Simulation summary

When Zn3CdO4 in Amm2 is calculated with PBE, the mean atomic volume is 14.1 Å3/atom.